Computed values

a-InGaZnO4 model prepared by cooling at 3 K/ps, In atom (bonded to 5 O; 1.97 Å from the defect) at an O vacancy (charge +2; the missing O was bonded to 2 In, 1 Ga and 1 Zn; nearest metals In at 2.0 Å, Zn at 2.1 Å, Ga at 2.3 Å, In at 2.8 Å and In at 2.8 Å) by LAK on r2SCAN geometries (remark: such values missed their lab check, which had only other elements; a learned potential made the glass; includes a lasting rearrangement of the glass; the sign means little, as η is near 1) -> quadrupole coupling C_Q of ¹¹⁵In -157 MHz
amorphous indium gallium zinc oxide with an atomic ratio of In:Ga:Zn = 2:2:1, In atom (bonded to 6 O; 3.49 Å from the defect) at interstitial H (charge -1; as H on metal; nearest metals In at 1.9 Å, In at 2.0 Å, Ga at 2.6 Å, Ga at 3.1 Å and In at 3.1 Å) by r2SCAN (remark: such values missed their lab check, which had only other elements; a learned potential made the glass; usually not the lowest form at this charge) -> quadrupole coupling C_Q of ¹¹⁵In 215 MHz, field-gradient asymmetry η 0.66